Simulation summary

Task: estimate the GFN1-xTB (tight binding) result for TaW3Se8 (P-6m2).
Answer: volume 18.7 Å³ per atom

Q: What does r2SCAN give for Hf5 Se8 Zr1 (P1) (uniaxial strain ε = +0.5% along [001])?
A: The volume is 22.0 Å³ per atom.

Task: estimate the r2SCAN+rVV10 result for Cu4 Zn3 (Immm).
Answer: formation energy -0.09 eV per atom

Task: estimate the PBE0 result for Hf1 O8 Ti3 (Cm) (biaxial ε_∥ = -2%, (100) plane).
Answer: calculated smallest direct gap 4.924 eV

Task: estimate the PET-OMat-S (machine-learned potential) result for RuCoPbO6 (P312) (remark: without LO-TO splitting).
Answer: highest zone-center phonon frequency 627 cm⁻¹

Task: estimate the r2SCAN result for Sr3Ga2S6 (I4/mmm).
Answer: formation energy -1.58 eV per atom

Q: What does SevenNet-0 (machine-learned potential) give for Ge1 Mg2 Se4 (Fd-3m)?
A: The longitudinal speed of sound in a polycrystal is 4.393 km/s, the transverse speed of sound in a polycrystal is 1.994 km/s and the elastic Debye temperature is 232.2 K.

Task: estimate the rev-vdW-DF2 result for Ga1 In3 S4 (Cm) (biaxial ε_∥ = -2%, (100) plane).
Answer: hole mass (harmonic mean over directions) 0.310 m_e, energy relative to the unstrained cell 6.480 meV/atom and mean in-plane stress, positive in tension -2.024 GPa

Q: What does PET-OMat-S (machine-learned potential) give for B1 C1 Sc6 Si2 (C2/m)?
A: The bulk modulus is 90 GPa.

Task: estimate the LDA result for YSi2 (Cmcm).
Answer: density of states within about 0.2 eV of the Fermi level 0.483 states/eV per atom

Q: What does r2SCAN give for SrCa2Cu9 (R-3m) (-2% biaxial strain in the (0001) plane)?
A: The density of states within about 0.4 eV of the Fermi level is 0.426 states/eV per atom, the energy relative to the unstrained cell is 5.502 meV/atom and the mean in-plane stress, positive in tension is -2.390 GPa.

Q: What does PBEsol give for YNi2Cd (P63/mmc)?
A: The formation energy is -0.28 eV per atom.

Task: estimate the HSE06+BSE result for Al2 Mg1 O6 Si1 (P-3m1).
Answer: reflectance at 589 nm 7.603 % and refractive index at 589 nm 1.761

Q: What does WC give for Ge5 Se3 Te2 (C2/m) (P = 1.5 GPa) (remark: doubtful: the gap is so narrow that the bands may be crossed or inverted)?
A: The calculated band gap is 0.07 eV.

Task: estimate the MACE-MPA-0 (machine-learned potential) result for Co8 Ge4 Li3 Zn1 (I4/mmm).
Answer: shear modulus (Hill average) 64.74 GPa, Young's modulus (Hill average) 164.0 GPa, elastic constant C11 184.2 GPa, elastic constant C12 118.8 GPa, elastic constant C13 78.06 GPa and elastic constant C33 154.3 GPa

Task: estimate the r2SCAN result for Hf1 N1 Sc1 (P-6m2) (P = 7.5 GPa).
Answer: volume 14.7 Å³ per atom

Q: What does MACE-MPA-0 (machine-learned potential) give for Hg2 S3 Te2 Zn3 (R3m)?
A: The volume is 26.8 Å³ per atom.

Task: estimate the r2SCAN result for iron mononitride (I4/mmm).
Answer: density of states within about 0.4 eV of the Fermi level 0.769 states/eV per atom, shear modulus (Hill average) 72.55 GPa, Young's modulus (Hill average) 193.7 GPa, largest spin moment on one atom 3.240 μB, Poisson's ratio (Hill average) 0.335 and longitudinal speed of sound in a polycrystal 6.699 km/s

Task: estimate the HLE17 result for S4 Ti1 Zr1 (P2/m) (biaxial ε_∥ = +1.5%, (100) plane).
Answer: calculated band gap 0.67 eV

Task: estimate the PBEsol result for F2 O1 Sb2 Sr2 Ti2 (I4/mmm) (biaxial ε_∥ = +2.25%, (001) plane).
Answer: lowest optical phonon at the zone centre (negative if imaginary) 76.22 cm⁻¹

Q: What does PBEsol give for Ba2 Cd2 Cu2 Te5 (P1)?
A: The volume is 30.3 Å³ per atom.

Q: What does GFN1-xTB (tight binding) give for Ag1 Br3 (R-3m)?
A: The calculated band gap is 1.34 eV.

Task: estimate the HSE06 result for YGeTaO6 (P312) (-3% biaxial strain in the (0001) plane, other dimensions held) (remark: doubtful).
Answer: hole mass (harmonic mean over directions) 1.937 m_e

Q: What does r2SCAN give for NiCO3 (R-3c) (+1% uniaxial strain along [1-100]) (remark: not the ground state)?
A: The mean transverse strain is -0.310 %.

Q: What does PBEsol+DMFT give for Bi4 Cr1 Te7 (C2/m) (biaxial ε_∥ = +0.8%, (010) plane)?
A: The largest lasting moment of a d shell in the paramagnet is 4.013 μB and the largest instantaneous moment of a d shell is 4.134 μB.

Task: estimate the rev-vdW-DF2 result for Bi1 F1 Te1 (P3m1).
Answer: hole mass (harmonic mean over directions) 0.414 m_e, shear modulus (Hill average) 15.71 GPa, Young's modulus (Hill average) 40.89 GPa, elastic constant C11 93.98 GPa and elastic constant C12 38.16 GPa

Task: estimate the SevenNet-l3i5 (machine-learned potential) result for Hf1 Nb1 Ni1 Ru1 (P4mm).
Answer: lowest optical phonon at the zone centre (negative if imaginary) 37.83 cm⁻¹

Q: What does PBEsol give for lithium bismuthate (R3c)?
A: The formation energy is -1.31 eV per atom.

Q: What does WC give for a two-dimensional crystal of B3 Ga1 N2 P2 (uniaxial strain of -1% in the sheet plane, transverse to the shortest primitive vector)?
A: The ionization potential is 5.24 eV.

Q: What does PET-OMAD-S (machine-learned potential) give for Ge1 In1 Sr1 Zn2 (I4mm) (remark: without LO-TO splitting)?
A: The highest zone-center phonon frequency is 191 cm⁻¹.

Q: What does r2SCAN+D3(BJ) give for COSe (R3m) (+3% biaxial strain in the (10-10) plane) (remark: doubtful)?
A: The mean electron effective mass is 1.61 electron masses.

Task: estimate the HSE06 result for Ba2NiO3F (P4/nmm).
Answer: volume 15.3 Å³ per atom